Calculated properties

Within a learned potential, harmonic, on a structure that the potential relaxed and DFT didn't, AgIn2PSe2 [I-4m2] (element: Ag) is found to have a wavenumber of the lowest-lying q = 0 optical phonon computed with an ML potential (negative for an unstable mode) of 31 1/cm, a highest Γ-point phonon frequency without LO-TO splitting (machine-learning potential) of 330 1/cm, a lowest vibrational wavenumber among modes that double the unit cell (machine-learned force field, negative when imaginary) of 22 1/cm, a wavenumber of the largest imaginary mode from a machine-learned force field (written as negative, 0 if absent) of 0 1/cm, a highest phonon frequency from a machine-learned interatomic potential of 346 1/cm and a ⟨ω_ph⟩ (ML potential) of 156 1/cm. Sc₂MoO₆ [P321] was studied in a learned potential, harmonic, on a structure that the potential relaxed and DFT didn't, where its wavenumber of the lowest-lying q = 0 optical phonon computed with an ML potential (negative for an unstable mode) equals 29 1/cm, its highest Γ-point phonon frequency without LO-TO splitting (machine-learning potential) equals 829 1/cm, its lowest vibrational wavenumber among modes that double the unit cell (machine-learned force field, negative when imaginary) equals 50 1/cm, its wavenumber of the largest imaginary mode from a machine-learned force field (written as negative, 0 if absent) equals 0 1/cm, its highest phonon frequency from a machine-learned interatomic potential equals 832 1/cm and its ⟨ω_ph⟩ (ML potential) equals 388 1/cm. Ag2MnGeSe4 [I-4] was studied in a learned potential, harmonic, on a structure that the potential relaxed and DFT didn't, where its wavenumber of the lowest-lying q = 0 optical phonon computed with an ML potential (negative for an unstable mode) equals 16 1/cm, its highest Γ-point phonon frequency without LO-TO splitting (machine-learning potential) equals 278 1/cm, its lowest vibrational wavenumber among modes that double the unit cell (machine-learned force field, negative when imaginary) equals 21 1/cm, its wavenumber of the largest imaginary mode from a machine-learned force field (written as negative, 0 if absent) equals 0 1/cm, its highest phonon frequency from a machine-learned interatomic potential equals 294 1/cm and its ⟨ω_ph⟩ (ML potential) equals 141 1/cm. Within a learned potential, harmonic, on a structure that the potential relaxed and DFT didn't, Ba₅SbI₄ [I4/m] is found to have a wavenumber of the lowest-lying q = 0 optical phonon computed with an ML potential (negative for an unstable mode) of 27 1/cm, a highest Γ-point phonon frequency without LO-TO splitting (machine-learning potential) of 130 1/cm, a lowest vibrational wavenumber among modes that double the unit cell (machine-learned force field, negative when imaginary) of 10 1/cm, a wavenumber of the largest imaginary mode from a machine-learned force field (written as negative, 0 if absent) of 0 1/cm, a highest phonon frequency from a machine-learned interatomic potential of 130 1/cm and a ⟨ω_ph⟩ (ML potential) of 78 1/cm. Within a learned potential, harmonic, on a structure that the potential relaxed and DFT didn't, Na3TiF6 [P21/c] is found to have a wavenumber of the lowest-lying q = 0 optical phonon computed with an ML potential (negative for an unstable mode) of 46 1/cm, a highest Γ-point phonon frequency without LO-TO splitting (machine-learning potential) of 550 1/cm, a lowest vibrational wavenumber among modes that double the unit cell (machine-learned force field, negative when imaginary) of -40 1/cm, a wavenumber of the largest imaginary mode from a machine-learned force field (written as negative, 0 if absent) of -40 1/cm and a highest phonon frequency from a machine-learned interatomic potential of 601 1/cm. Within a learned potential, harmonic, on a structure that the potential relaxed and DFT didn't, Sc₅As₂ [C2/c] is found to have a wavenumber of the lowest-lying q = 0 optical phonon computed with an ML potential (negative for an unstable mode) of 63 1/cm, a highest Γ-point phonon frequency without LO-TO splitting (machine-learning potential) of 294 1/cm, a lowest vibrational wavenumber among modes that double the unit cell (machine-learned force field, negative when imaginary) of -7 1/cm and a highest phonon frequency from a machine-learned interatomic potential of 300 1/cm. Within a learned potential, harmonic, on a structure that the potential relaxed and DFT didn't, Ta₃Cu₂ [I4/mmm] is found to have a wavenumber of the lowest-lying q = 0 optical phonon computed with an ML potential (negative for an unstable mode) of 99 1/cm, a highest Γ-point phonon frequency without LO-TO splitting (machine-learning potential) of 203 1/cm, a lowest vibrational wavenumber among modes that double the unit cell (machine-learned force field, negative when imaginary) of 46 1/cm, a wavenumber of the largest imaginary mode from a machine-learned force field (written as negative, 0 if absent) of 0 1/cm, a highest phonon frequency from a machine-learned interatomic potential of 216 1/cm and a ⟨ω_ph⟩ (ML potential) of 146 1/cm. Within a learned potential, harmonic, on a structure that the potential relaxed and DFT didn't, Ca2C [P4/mmm] is found to have a wavenumber of the lowest-lying q = 0 optical phonon computed with an ML potential (negative for an unstable mode) of 72 1/cm, a highest Γ-point phonon frequency without LO-TO splitting (machine-learning potential) of 1653 1/cm, a lowest vibrational wavenumber among modes that double the unit cell (machine-learned force field, negative when imaginary) of 39 1/cm, a wavenumber of the largest imaginary mode from a machine-learned force field (written as negative, 0 if absent) of 0 1/cm, a highest phonon frequency from a machine-learned interatomic potential of 1654 1/cm and a ⟨ω_ph⟩ (ML potential) of 268 1/cm. ThNbC₂ [R-3m] was studied in PET-MAD, harmonic, on a structure that the potential relaxed and DFT didn't, where its wavenumber of the lowest-lying q = 0 optical phonon computed with an ML potential (negative for an unstable mode) equals 103 1/cm, its highest Γ-point phonon frequency without LO-TO splitting (machine-learning potential) equals 620 1/cm, its lowest vibrational wavenumber among modes that double the unit cell (machine-learned force field, negative when imaginary) equals 75 1/cm, its wavenumber of the largest imaginary mode from a machine-learned force field (written as negative, 0 if absent) equals 0 1/cm, its highest phonon frequency from a machine-learned interatomic potential equals 620 1/cm and its ⟨ω_ph⟩ (ML potential) equals 300 1/cm. Within a learned potential, harmonic, on a structure that the potential relaxed and DFT didn't, Ti5GaSb3 [P63/mcm] is found to have a wavenumber of the lowest-lying q = 0 optical phonon computed with an ML potential (negative for an unstable mode) of 86 1/cm, a highest Γ-point phonon frequency without LO-TO splitting (machine-learning potential) of 312 1/cm, a lowest vibrational wavenumber among modes that double the unit cell (machine-learned force field, negative when imaginary) of 66 1/cm, a wavenumber of the largest imaginary mode from a machine-learned force field (written as negative, 0 if absent) of 0 1/cm, a highest phonon frequency from a machine-learned interatomic potential of 312 1/cm and a ⟨ω_ph⟩ (ML potential) of 189 1/cm. Ba₃AsP₂ [P-62m] was studied in a learned potential, harmonic, on a structure that the potential relaxed and DFT didn't, where its wavenumber of the lowest-lying q = 0 optical phonon computed with an ML potential (negative for an unstable mode) equals 69 1/cm, its highest Γ-point phonon frequency without LO-TO splitting (machine-learning potential) equals 356 1/cm, its lowest vibrational wavenumber among modes that double the unit cell (machine-learned force field, negative when imaginary) equals 46 1/cm, its wavenumber of the largest imaginary mode from a machine-learned force field (written as negative, 0 if absent) equals 0 1/cm, its highest phonon frequency from a machine-learned interatomic potential equals 358 1/cm and its ⟨ω_ph⟩ (ML potential) equals 137 1/cm. AuAlS2 [R-3m] was studied in a learned potential, harmonic, on a structure that the potential relaxed and DFT didn't, where its wavenumber of the lowest-lying q = 0 optical phonon computed with an ML potential (negative for an unstable mode) equals 93 1/cm, its highest Γ-point phonon frequency without LO-TO splitting (machine-learning potential) equals 490 1/cm, its lowest vibrational wavenumber among modes that double the unit cell (machine-learned force field, negative when imaginary) equals 16 1/cm, its wavenumber of the largest imaginary mode from a machine-learned force field (written as negative, 0 if absent) equals 0 1/cm, its highest phonon frequency from a machine-learned interatomic potential equals 532 1/cm and its ⟨ω_ph⟩ (ML potential) equals 251 1/cm.